Computed values

Q: What does hybrid DFT (HSE06) give for Sr3MgGeN4 (Pnna)?
A: The ΔE_f is -0.68 eV per atom.

Q: What does DFT (r2SCAN) give for LiGe2VO6 (P21/c)?
A: The ΔE_f is -2.12 eV per atom.